Simulation summary

PBEsol run on sodium hydride in Fm-3m, No. 225 finished: bulk modulus = 24 GPa [measured: bulk modulus = 19 GPa (NaCl)]